Simulation summary

| Formula | Symmetry | System | Functional | Remark | Result | measured |
|---|---|---|---|---|---|---|
| low-density amorphous InGaZnO4 (4.75 g/cm³) with one O atom replaced by N | - | charge +1, as N bonded to an O, with O bonded to Zn at 2.09 Å, In at 2.15 Å, and N bonded to Ga at 1.89 Å, In at 2.16 Å, In at 2.26 Å | r2SCAN | a learned potential made the glass | O–N bond distance 1.510 Å; largest harmonic vibrational wavenumber with only the defect atoms free to move 796 cm^-1; Bader effective charge of that O -0.85 e; Bader effective charge of that N -0.92 e | - |
| the intermediate in the aqueous cleavage of the Si-O bond of Si(OH)3-OH by HF2⁻ | - | 1 further explicit water, etchant at 1 mol/L, associative path; at this point: adduct | B3LYP-D4/C-PCM | - | silicon–oxygen separation along the bond to the leaving group 1.786 Å; internuclear separation R(Si–F) of the new bond 1.743 Å; new bond–leaving group bond angle 178 degrees | - |
| NbSi2 | P6422 | (10-11) surface, outer planes as cut: Si/Si/Si/Si at depths of 0.0/0.6/0.7/1.3 Å | RPBE//rev-vdW-DF2 | not checked against measurements | WF 4.88 eV | NbSi2 (P6222): work function = 4.2 eV |
| wurtzite AlN | - | vacancy-mediated B diffusion on the Al sublattice, path: the lowest for long-range travel within one plane, charge -3 | r2SCAN | a rival form or path lies close; it may have changed its form; not checked against measurements | hopping barrier for (001) biaxial strain of +2% 2.130 eV | - |
| Ir | Fm-3m | free-standing 0.68 nm thick (110) film, 5 atomic layers, with 9.5 H atoms/nm² adsorbed in an ordered layer on the top face, 300 K, current along [1-10] | PBEsol on rescaled r²SCAN geometries | not checked against measurements; functionals differ widely on its moments | ballistic Landauer conductance per width 15.0 G₀/nm; ballistic electrical conductance divided by cross-section area 1.71 ×10¹⁵ S/m²; ballistic conductance per unit area relative to bulk 0.838; conductivity ratio σ/σ_bulk assuming equal, constant relaxation times 0.491; ballistic conductance relative to the clean film along the same crystal direction 0.972 | - |
| rutile TiO2 with 1 Sn for Ti in 8 formula units | - | (001) film at +2% biaxial strain, space group P-1, the ideal rutile cell's axes a ≤ b, single domain at 0 K and fixed strain | LDA | the same calculation in r2SCAN+rVV10 missed its lab check; a very soft mode makes the permittivity uncertain normal to the film; functionals disagree on whether it's polar; undoped rutile TiO2 comes out much too soft | minimum eigenvalue of the total (electronic + ionic) dielectric tensor 142; intermediate principal component of the diagonalized static dielectric tensor 221; largest principal component of the total (electronic + ionic) static dielectric tensor 1100 | - |
| CHCCHC on the (10-15) surface of ruthenium | - | - | rev-vdW-DF2 | - | net adsorbate charge (Bader partitioning of the electron density) -1.09 e; ΔΦ_ads at an area of 1.35 nm² per adsorbate -0.16 eV; harmonic ν_max of the adsorbate 2990 cm^-1 | - |
| attack of HF2⁻ on Si(OH)3-OSn(OH)3 (a cluster representing tin silicate) that breaks the Si–O bond in water | - | 3 extra explicit H2O, [etchant] = 1 M, associative pathway | LC-ωPBE-D3(BJ)/SMD//B3LYP-D4 | this method missed its lab check; in ωB97M-V/SMD it lies below a neighboring minimum, so is no barrier from that side; includes the metal's uptake of water; the metal may hold too few waters; forms with a further bridge, which can be much lower, were left out | Gibbs free energy of the second transition state (H transfer) relative to the separated reactants at 25 °C -16.3 kJ mol⁻¹ | - |
| an isolated pair of neutral O and V atoms | - | lowest electronic state found, relative to the separate atoms | scalar-relativistic Hartree-Fock | not checked against measurements | interaction potential at an internuclear distance of 0.9 Å 37.74 eV; interaction potential at an internuclear distance of 1 Å 21.25 eV; interaction potential at an internuclear distance of 1.1 Å 11.33 eV; interaction potential at an internuclear distance of 1.2 Å 5.177 eV; interaction potential at an internuclear distance of 1.3 Å 1.442 eV; interaction potential at an internuclear distance of 1.4 Å -0.614 eV | - |
| an isolated pair of neutral In and Bi atoms | - | lowest electronic state found, relative to the separate atoms | scalar-relativistic r²SCAN | not checked against measurements | interaction potential at an internuclear distance of 0.4 Å 8846.3 eV; interaction potential at an internuclear distance of 0.45 Å 6211.2 eV; interaction potential at an internuclear distance of 0.5 Å 4516.6 eV; interaction potential at an internuclear distance of 0.6 Å 2552.9 eV; interaction potential at an internuclear distance of 0.7 Å 1486.7 eV; interaction potential at an internuclear distance of 0.8 Å 895.7 eV | - |
| gas-phase dissociative electron attachment e⁻ + HNEt2 → CH3CHNHCH2CH3⁻ + H | - | parent molecule: diethylamine | PBE0-D3(BJ)//ωB97X-D3(BJ) | not checked against measurements | 0 K thermochemical threshold energy 4.18 eV | - |
| B/P co-doped amorphous silica (3 B and 2 P per 14 Si, Si28B6P4O75 supercell) | - | reaction P=O + NH3 → P(NH2)-OH of one molecule with one P=O bond, at one 1.46 Å bond picked for a low product, with the attacked P bonded to 4 O, and the double bond's O to 1 P | transition-state theory on r²SCAN+rVV10 | not checked against measurements; the glass is a bond-switching model; other bonds change too; may be several orders of magnitude too high; no tunnelling or back reaction | base-10 logarithm of the per-bond reaction rate in s⁻¹ under equilibrium with the gas phase (p = 1 bar, T = 25 °C) -42.2 | - |
| amorphous 2:1:1 indium-gallium-zinc oxide | - | O atom (bonded to 1 Ga and 2 Zn; 2.68 Å from the defect) at interstitial H (charge -1; as a hydroxyl; nearest metals In at 2.6 Å, In at 2.7 Å, Zn at 2.8 Å, Ga at 2.8 Å and Zn at 3.2 Å) | r2SCAN | not checked against measurements; a learned potential made the glass; it may ionize in a larger cell; metals trap two of the electrons, and in HSE06 such forms are almost never as stable as charge +1; without the cell's charged background, about 0.2 eV higher per unit of positive charge; with the core hole its sign may differ | initial-state chemical shift of the O 1s binding energy from its mean in the defect-free film 0.09 eV; initial-state oxygen 1s core-electron binding energy minus that of the same atom without the defect 0.13 eV | - |
| gaseous RhBr2⁻ | - | triplet, anion of: rhodium dibromide | ωB97M-V//ωB97X-D3(BJ) | the singlet is spin-contaminated, so the true gap is probably about twice this | S–T gap E_singlet − E_triplet (without ZPVE) 0.41 eV | - |
| cyclo[CH2CH2CH2CH2CHCH]* on N/Ti-terminated TiN(100) | - | - | r²SCAN+rVV10//rev-vdW-DF2 | the same calculation in rev-vdW-DF2 missed its lab check | adsorption energy, with more negative values meaning stronger binding -0.80 eV; energy of formation from CH4(g) and H2(g) 5.11 eV | - |
| zinc blende SiC | - | Cu-on-C substitution, chemical potentials referenced to the elemental phases | r²SCAN with HSE06 band edges | not checked against measurements | defect formation energy with EF halfway between the VBM and CBM 5.50 eV; most stable charge state with the Fermi level at midgap 2 e | - |
| Ag | Fm-3m | free-standing 0.47 nm diameter [111] nanowire, 7 atoms per repeat | RPBE on rescaled r²SCAN geometries | not checked against measurements; run without spin, though it may be magnetic | E − E_bulk per atom at 0 K 0.742 eV/atom; excess energy normalized by the nominal surface area at 0 K 0.76 J m-2 | - |
| Ru(cyclo[CCHCHCHCHCH]) adsorbed on Ru/Si-terminated CsCl-type RuSi(110) | - | - | optB88-vdW//rev-vdW-DF2 | the same calculation in rev-vdW-DF2 missed its lab check | formation energy referenced to solid Ru and gas-phase CH4 and H2 7.40 eV | - |
| an isolated pair of neutral Si and Kr atoms | - | lowest electronic state found | scalar-relativistic r²SCAN | - | HOMO energy at 0.2 Å -4.68 eV; HOMO energy at 0.25 Å -4.00 eV; HOMO energy at 0.3 Å -4.37 eV; HOMO energy at 0.35 Å -4.92 eV; HOMO energy at 0.4 Å -4.29 eV; HOMO energy at 0.45 Å -3.57 eV | - |
| one Pb atom on free-standing monolayer 1H-WSe2 with one W vacancy | - | - | RPBE on r²SCAN+rVV10 geometries | not checked against measurements; a trap on the path costs more to leave; from below, a trap on the path costs more to leave; assumes that the spin changes freely; leaving the opening costs more | out-of-plane diffusion barrier across the sheet from the top side, from the landing site 1.47 eV; crossing barrier from the lower face to the upper face, with the landed adatom as initial state 1.46 eV | - |
| amorphous 1:3:2 indium-gallium-zinc oxide | - | O atom (bonded to 1 Ga and 2 Zn; 3.00 Å from the defect) at an O vacancy holding two H (charge 0; as two H on metals; the missing O was bonded to 2 In and 1 Ga; nearest metals In at 1.8 Å, Ga at 1.8 Å, In at 2.3 Å, Ga at 3.1 Å and Ga at 3.2 Å) | r2SCAN | not checked against measurements; a learned potential made the glass; with the core hole its sign may differ | initial-state chemical shift of the O 1s binding energy from its mean in the defect-free film -0.39 eV; initial-state oxygen 1s core-electron binding energy minus that of the same atom without the defect 0.03 eV | - |
| isolated neutral Na–Hg atom pair | - | collision: head-on, energy: CM frame, electronic state: lowest found | scalar-relativistic ωB97M-V | not checked against measurements | internuclear separation at closest approach for E = 1000 eV 0.548 Å; internuclear separation at closest approach for E = 3000 eV 0.3764 Å | - |
| the reaction Al(CH3)2ClF* → Al(CH3)ClF* + CH3* on Al/Rh-terminated RhAl(110) | - | - | harmonic transition-state theory on optB88-vdW//rev-vdW-DF2 | the same calculation in rev-vdW-DF2 missed its lab check on barriers; an earlier saddle may be higher | log10 of the forward rate constant in s⁻¹ at 200 °C 7.8; log10 of the forward rate constant in s⁻¹ at 300 °C 8.4; log10 of the forward rate constant in s⁻¹ at 400 °C 8.9; log₁₀(k_−1/s⁻¹), reverse step, per site with θ = 1 for each reacting adsorbate, T = 300 °C 6.4 | - |
| β-Si3N4 (0001) surface without adsorbates | - | surface N atom (bonded to 3 Si; level with the surface's top heavy atom; one of 3 alike) | r²SCAN+rVV10 | the surface is metastable, as it has a lower form | d_N-Si 1.74 Å | - |